aqueous conversion of [Ta(C6H4O2)2(OH)2]⁻ (distorted octahedral, singlet, ligand bound by 4 phenolic O) to [Ta(C6H4O2)2(OH)2(H2O)]⁻ (pentagonal bipyramidal, singlet, ligand bound by 4 phenolic O), balanced by liquid water; ligand, in any protonation state: catecholate by r2SCAN-D4/SMD//B3LYP-D4 with no outer waters (remark: not checked against measurements) => standard Gibbs energy change at 25 °C 27.7 kJ mol⁻¹